First-principles data

r2SCAN+D3(BJ)-ATM+SOC predicts that substitutional La in α-W (1 in 32) has an average DOS within approximately ±0.4 eV of the Fermi level of 0.421 states/eV per atom.